DFT results

Calculations on Ni(CH3C(O)CHC(CH2)O)* → Ni* + CH3C(O)CHC(CH2)O* on the Al-terminated Ni2Al3(10-11) surface with rev-vdW-DF2 (remark: the saddle is mainly another motion than the bond's breaking) yield a stretched Ni-O bond length in the TS geometry (bond breaking) of 2.12 Å, an imaginary frequency of the transition state (magnitude, rigid slab) of 134 cm-1, a q_ads(TS), net Bader charge of -3.33 e and a zero-point vibrational energy correction to the forward reaction barrier of -0.02 eV.